G0W0@r2SCAN run on rhombohedral Ta2SnSe4 in R-3m, no. 166, start: r²SCAN finished: τe at 2 eV (G₀W₀) = 7.8 fs, mean free path for inelastic scattering of 2 eV electrons at the G0W0 level = 4.3 nm, inelastic lifetime τ of 2 eV holes in the G0W0 approximation = 5.1 fs, G0W0 hole inelastic mean free path at 2 eV = 2.0 nm, mean free path for inelastic scattering of 5 eV electrons at the G0W0 level = 0.8 nm
r2SCAN+rVV10 run on trigonal In2HgTe3Se in P3m1, no. 156 finished: cell volume per atom = 33.1 A^3/atom
r²SCAN run on Sr12Nd4O15 in Im-3m finished: transparency bandwidth above the lowest plasmon energy = 0.00 eV, bandwidth of hyperbolic dispersion = 0.00 eV, C* (CIE L*C*h) = 56, lightness index L* = 57, a* = -21, CIELAB b* = 52
r2SCAN+rVV10 run on tetragonal BiSr2F2 in I4/mmm, no. 139, (102) slab finished: electron work function = 3.02 eV
a fit to the RPA's screening (on r2SCAN's bands) run on hexagonal La2Pb6Ca7Ge6Si3O34 in P-6, no. 174 finished: range-separation parameter = 1.31 Å⁻¹
r²SCAN run on trigonal Y3CaO2N2 in P3m1, no. 156 finished: density = 4.22 g/cm^3, decomposition energy ΔEd (compound minus competing phases) = 275 meV atom⁻¹, cohesive energy of the solid = 6.05 eV atom⁻¹, total density of states (TDOS) at EF = 0.12 per eV per atom
PBEsol, with HSE06's band energies run on 3R-MoSe2 in R3m, carriers: electrons finished: absolute value of the Seebeck coefficient S at n = 10¹⁸ cm⁻³ (n-type, same model) = 470 μV/K, n-type density-of-states effective mass from HSE06 bands = 1.40 mₑ
r²SCAN run on Pb7Bi4Te11Se2 in P-1 finished: cell volume per atom = 36.1 A^3/atom
r²SCAN run on orthorhombic Ti4BN2 in Cmcm, no. 63 finished: cell volume per atom = 11.0 A^3/atom
r²SCAN run on tetragonal VZnN2 in I-42d, no. 122 finished: formation energy from the elements = -0.69 eV atom⁻¹
r²SCAN run on rock-salt yttrium nitride in Fm-3m, no. 225 finished: formation energy from the elements = -1.96 eV atom⁻¹; vs measured: formation enthalpy = -1.55 eV/atom (fcc, 298 K)
r²SCAN run on hexagonal Nb4CAs3 in P63/mmc, no. 194, (20-27) slab finished: surface energy per unit area = 2.12 J m⁻²
r2SCAN+rVV10 run on MgHgSn in F-43m finished: incompressibility = 47 GPa
r²SCAN run on monoclinic In4Sc6S13 in C2/m, no. 12 finished: formation energy from the elements = -1.65 eV atom⁻¹
r2SCAN+U, an upper bound run on NaMnF3 in Pnma finished: stabilisation energy of the polar phase relative to the non-polar reference = 0.0 meV atom⁻¹, polarisation switching energy barrier Eb = 0.0 meV atom⁻¹
r2SCAN+rVV10 run on monoclinic AlTlFeH6 in C2/m, no. 12, (010) slab, no spin finished: surface energy per unit area = 0.19 J m⁻²
r²SCAN run on orthorhombic CdSr4Si7 in Fmm2, no. 42 finished: cell volume per atom = 23.8 A^3/atom
Ziman's formula (on r2SCAN's electron-phonon coupling, with PBEsol's spin-orbit correction) run on PaC in Fm-3m, spin-orbit: if heavy finished: (1/ρ)(dρ/dT) of the phonon-limited resistivity at 300 K in r2SCAN with any SOC correction = 0.419 % per K
a learned potential, quasi-harmonic to first order, on a structure that the potential relaxed and DFT didn't run on SiB2S3 in Im-3 finished: mean linear thermal expansivity at 300 K calculated with a machine-learned force field (MLFF) = 1.1 10⁻⁶/K, linear thermal expansivity α averaged over 300–1000 K with a machine-learned force field = 2.5 10⁻⁶/K, MLIP-predicted mode-averaged Gruneisen parameter at T = 300 K = 0.080, thermal pressure coefficient αK_T at 300 K (MLIP) = 0.10 MPa/K, lattice thermal expansion coefficient (1/a)(da/dT) at 300 K with an ML potential = 1.1 10⁻⁶/K, MLIP-predicted axial thermal expansion coefficient αb at 300 K = 1.1 10⁻⁶/K
r²SCAN run on tetragonal Al3Mn2 in I4/mmm, no. 139 finished: highest magnetic moment on any atom = 3.07 μB, saturation magnetization = 0.00 T, modulus of the electron spin polarization P(EF) = 0.00 %, magnetic energy difference ΔE = E_other − EFM (lowest-energy other order) = -28 meV per magnetic atom
r²SCAN run on AgAlO2 in Pna21 finished: formation energy from the elements = -2.10 eV atom⁻¹
r2SCANh run on K2CdSnTeSeS2 in P1 finished: static εr = 10.1
Boltzmann equation in r2SCAN run on triclinic tungsten trioxide in P-1, no. 2 finished: coherence fraction κC/(κP + κC) at 300 K from r2SCAN BTE calculations = 11.52 %, ratio of the largest to the smallest principal lattice thermal conductivity at 300 K calculated with r2SCAN = 1.6, smallest principal value of the lattice thermal conductivity tensor at 300 K calculated with the r²SCAN functional = 5.43 W m-1 K-1, r2SCAN average phonon linewidth-to-frequency ratio at 300 K = 1.8 %, mean κ_lat at T = 300 K obtained by solving the phonon Boltzmann equation with r2SCAN force constants = 6.93 W m-1 K-1
strained cells' stresses (r2SCAN) run on monoclinic CuGe2P3 in Cc, no. 9, temperature: 600, bands: hse06, carriers: electrons, doping: 19 finished: longitudinal elastic modulus (AMSET input) = 169 GPa
r²SCAN run on CrVWO6 in P42nm finished: highest magnetic moment on any atom = 2.38 μB, saturation magnetization = 0.00 T, magnetic energy difference ΔE = E_other − EFM (lowest-energy other order) = -11 meV per magnetic atom
GGA-PBEsol run on tetragonal NbTiC2 in P4/mmm, no. 123 finished: formation energy from the elements = -0.79 eV atom⁻¹
HSE run on Cs2SnGeTe4 in C2 finished: calculated bandgap energy = 0.62 eV
r²SCAN run on cubic Zr2GeN4 in Fd-3m, no. 227 finished: incompressibility = 216 GPa
r2SCAN with spin-orbit coupling run on rhombohedral NiFe3CaP12 in R-3, no. 148 finished: band gap calculated with r2SCAN including spin-orbit coupling = 0.00 eV
r2SCAN+rVV10 run on BaTe2O4F2·H2O in C2/c finished: density = 4.90 g/cm^3, decomposition energy ΔEd (compound minus competing phases) = 35 meV atom⁻¹, cohesive energy of the solid = 4.17 eV atom⁻¹
phonons alone in r2SCAN, at 300 K run on orthorhombic Y3GeSe2 in Immm, no. 71 finished: r2SCAN electron mean free path at 300 K, including any spin-orbit correction = 11.6 nm, ρph(300 K) from r2SCAN with any SOC correction = 20.01 μΩ-cm
r2SCAN0 run on cubic ScY3O6 in Ia-3, no. 206 (remark: without LO-TO splitting) finished: highest Γ-point phonon frequency = 623 cm^-1